Simulation summary

crystal, symmetry, system, theory, remark, result
Sm2Ir2Cu, Immm, (101) surface, r2SCAN meta-GGA, -, work function 2.86 eV
KTbCdTe3, Cmcm, -, r²SCAN+rVV10, 4f moments left out, net spin moment 0.00 Bohr magnetons per atom